DFT results

Formula & Space group & System & Method & Theoretical Kane energy of the transition across the least direct gap [eV] \\
\hline
orthorhombic AuBr & Cmcm & gap: HSE06, wavelength: 589, thickness: 500 & r2SCAN+D4 & 1.06 \\
BaSi6ON8 & Pnnm & gap: G0W0, wavelength: 589, thickness: 500 & DFT (r2SCAN) & 0.53 \\